Within r2SCAN+rVV10, a surface Hf atom (bonded to 5 O and N, and to F of the adsorbate; 1.1 Å below the adsorbate-free surface's top heavy atom) beside reacted XeF2 (split into Xe (with no bond to the surface) and 2 × F (on Hf)) on aminated monoclinic HfO$_2$(001) slab with 3.8 NH$_2$ and 3.8 OH per nm², both in bridge sites (coverage 0.95 per nm²) (remark: the surface is metastable, as it has a lower form; other products may be lower) is found to have a shortest bond length Hf-O of 2.00 Å, a longest bond length Hf-O of 2.35 Å, a bond length Hf-N of 2.20 Å and a bond length Hf-F (to the adsorbate) of 2.00 Å.